rhombohedral Nb2VB6 (niobium vanadium boride) [R-3m, #166] was studied in LDA (VWN) (remark: doubtful: it includes the strain energy of another functional's geometry), where its energy of mixing from NbB2 and VB2 in the P6/mmm structure equals 33.06 meV/atom.